{"compound": "C15 LaPt2", "space_group": "Fd-3m", "method": "anisotropic Eliashberg theory in PBEsol, with spin-orbit coupling", "Tc (anisotropic Eliashberg + SOC) [K]": 0.0}